First-principles data

HSE06@PBE run on monoclinic In4AlP3As2 (010) surface (Cm), film thickness 6.2 Å finished: ionisation energy = 5.59 eV
LDA run on tetragonal Ga3P2As (100) surface (I-4m2), film thickness 5.8 Å finished: ionisation energy = 5.35 eV
PBE+D3 run on MgO (magnesium oxide), (110) slab, film thickness 6.0 Å finished: ionisation energy = 4.74 eV; vs lab value: MgO (Fm-3m): ionisation energy 6.7 eV (MIES)
PBEsol run on monoclinic ZrPtSe2Te2 (Pm), isolated sheet, 1L nanosheet finished: ionisation energy = 4.55 eV